Calculated properties

Q: What does r2SCAN+rVV10 give for Br adsorbed on clean Ru(10$\bar{1}$0), coverage 17.4 nm⁻² (0.92 nm² cell) (remark: a lower structure may exist; a rebuilt layer, which a real surface needn't reach; from a provisional projection; its electronic state is in doubt; r2SCAN+rVV10's magnetism here may be an artefact)?
A: The mean Br-Ru ICOHP (added Br bonded to 1 Ru) is -3.29 eV and the mean Br-Ru bond order ICOBI (added Br bonded to 1 Ru) is 0.76.